free-standing HfO₂ slab (parent phase: polar orthorhombic Pca21, orientation: (100), cation layers: 6), c is the polar axis, 1×2 cell, bare, 1 Al substituting Hf plus 1 F substituting O per 51 Å² cell, in the outermost cation layer by r²SCAN+rVV10 (remark: not checked against measurements) -> solution energy per Al, taking up corundum and HF and giving off monoclinic HfO₂ and H₂O -1.640 eV per Al, dopant-induced shift in the vacuum-level step ΔE_vac (dopant side minus far side) 0.76 eV